| Compound | Space group | Case | Functional | Remark | Result | measured |
|---|---|---|---|---|---|---|
| I1 In1 Mg1 S2 | P2/m, no. 10 | - | PBE+D3(BJ) | - | calculated bandgap 0.93 eV | - |
| In3 Te4 | Fd-3m, no. 227 | - | r²SCAN | - | formation enthalpy -0.36 eV per atom | - |
| Co4 Pd1 | Cmcm, no. 63 | under uniaxial strain of -1.5% in the [100] direction | MEAM (force field) | - | elastic strain energy 2.794 meV per atom; longitudinal stress in uniaxial tension (+) or compression (−) -5.094 GPa | - |
| As4 In5 P1 | R3m, no. 160 | - | GGA-PBE | - | cell length a 4.345 Å; unit-cell parameter c 53.19 Å; density 5.184 g cm⁻³; mean nearest-neighbour distance 2.648 Å | - |
| Ca1 O6 Pb1 Zr2 | Amm2, no. 38 | - | GGA-PBEsol | - | formation enthalpy -2.94 eV per atom | - |
| TaRu | P4/mmm | - | PET-OMat-S (machine-learned potential) | without LO-TO splitting | top zone-centre optical mode 146 cm-1 | - |
| Al3 As3 Bi2 Ga3 Sb1 | Cm, no. 8 | - | GGA-PBE | - | cell length a 7.395 Å; lattice constant b 12.81 Å; unit-cell parameter c 7.436 Å; density 5.270 g cm⁻³; mean nearest-neighbour distance 2.560 Å; β (conventional cell) 109.4 degrees | - |
| Al2 In1 N4 Sc1 | P3m1, no. 156 | ε_biax = -1% in the (10-10) plane | SevenNet-l3i5 (machine-learned potential) | - | atomic volume 12.8 Å^3/atom | - |
| N3 Ti1 Zr2 | P-3m1, no. 164 | - | r²SCAN | doubtful: it includes the strain energy of another functional's geometry | formation enthalpy -1.92 eV per atom | - |
| Mo1 N2 Ti3 | Imm2, no. 44 | ε_biax = -2% in the (100) plane | r²SCAN | - | cell length a 4.257 Å; lattice constant b 4.092 Å; unit-cell parameter c 8.424 Å; density 6.055 g cm⁻³; mean nearest-neighbour distance 2.019 Å; minimum first-shell distance around Ti 1.974 Å | - |
| AlHO2 | - | sheet | PW91 | doubtful | softest optical mode frequency at q = 0 (negative if unstable) 106.8 cm-1 | - |
| Cd1 Se1 Te1 Zn1 | P3m1, no. 156 | ε_biax = +3% in the (10-10) plane | PBEsol+D3(BJ) | doubtful: it includes the strain energy of another functional's geometry | elastic strain energy 36.04 meV per atom | - |
| Co1 Pd1 | P3m1, no. 156 | under uniaxial strain of +1.2% in the [0001] direction | PET-OMat-S (machine-learned potential) | - | elastic strain energy 1.392 meV per atom; longitudinal stress in uniaxial tension (+) or compression (−) 2.787 GPa | - |
| Cd1 Te2 Zn1 | P3m1, no. 156 | - | rev-vdW-DF2 | - | atomic volume 32.8 Å^3/atom | - |
| niobium diselenide | - | 2D sheet | GGA-PBE | - | work function 5.53 eV | - |
| Al2 La1 O6 Y1 | I-42m, no. 121 | P = 1.5 GPa | GGA-PBE | - | atomic volume 10.7 Å^3/atom | - |
| In1 Sb1 Te3 | - | 2D sheet, strained -2% along both in-plane axes | GGA-PBEsol | - | calculated bandgap 0.15 eV | - |
| Nb2CN | Imm2 | - | r²SCAN | - | electronic density of states near the Fermi level (within about 0.4 eV) 0.413 states/eV per atom; relative energy vs. P4/nmm ordering -12.35 meV per atom | - |
| Cl2 O1 Pb1 Sn1 | Pmmn, no. 59 | - | GGA-PBEsol | - | hole eff. mass (directional harmonic avg.) 0.910 m_e | - |
| iron oxychloride | P2/c, no. 13 | - | HSE | - | largest on-site spin moment 4.111 Bohr magnetons | - |
| Ag5 Au4 Sn3 | P3m1, no. 156 | - | GGA-PBEsol | - | formation enthalpy -0.07 eV per atom | - |
| C1 S2 Ti2 | I4/mmm, no. 139 | - | PBE+D3(BJ) | - | cell length a 4.048 Å; unit-cell parameter c 10.13 Å; density 3.440 g cm⁻³; mean nearest-neighbour distance 2.227 Å; minimum first-shell distance around C 2.024 Å; first-shell C bond distance (max.) 2.024 Å | - |
| Ta1 Te8 W1 | P422, no. 89 | under uniaxial strain of -1.5% in the [001] direction | GGA-PBE | - | ⟨ε_⊥⟩ 0.197 % | - |
| Ba1 O6 Pb1 Zr2 | Amm2, no. 38 | - | PBE0@PBE | - | calculated lowest direct bandgap 5.905 eV | - |
| perovskite cesium cadmium fluoride | - | ε_biax = -2% in the (001) plane | r²SCAN | doubtful | hole eff. mass (directional harmonic avg.) 1.006 m_e | - |
| lithium bromide | F-43m, no. 216 | - | GGA-PBEsol | - | polycrystalline transverse sound velocity 1.446 km s⁻¹; Θ_D (elastic) 167.1 K | LiBr (NaCl structure, Fm-3m): Debye temperature = 274 K (from elastic constants, near 0 K); LiBr (rock salt, Fm-3m): transverse speed of sound = 2.059 km/s (300 K, Hill average of single-crystal elastic constants, ultrasonic pulse) |
| Co1 Fe2 Ni5 | P4/mmm, no. 123 | - | GGA-PBEsol | - | calculated bandgap 0.00 eV | - |
| In2Al2AsPSb2 | Pmm2 | -4.5% uniaxial strain along [100] | GGA-PBE | - | cell length a 4.107 Å; lattice constant b 4.383 Å; unit-cell parameter c 12.54 Å; density 4.655 g cm⁻³; mean nearest-neighbour distance 2.562 Å; minimum first-shell distance around In 2.622 Å | - |
| O9 Pb3 Sn1 Ti2 | P4mm, no. 99 | - | HSE | - | calculated bandgap 2.94 eV | - |
| cobalt antimony sulfide | P213, no. 198 | ε_biax = -1.6% in the (001) plane | GGA-PBEsol | - | softest optical mode frequency at q = 0 (negative if unstable) 115.4 cm-1 | - |
| Sr2HfMnO6 | P4/mmm | started as Pmmm | GGA-PBEsol | - | largest on-site spin moment 2.654 Bohr magnetons; relative total energy (P4/mmm phase taken as zero) 0.00 meV per atom | - |
| TaNbMo2P4 | Imm2 | - | PET-OMat-S (machine-learned potential) | without LO-TO splitting | top zone-centre optical mode 430 cm-1 | - |